DFT results

According to BEEF-vdW, triclinic HfBi₂SrS₄O₂ (P1) (remark: doubtful: it includes the strain energy of another functional's geometry) has an alloy formation enthalpy from the R3 parent compounds SrBi₂HfO₆ and SrBi₂HfS₆ of -21.16 meV per atom.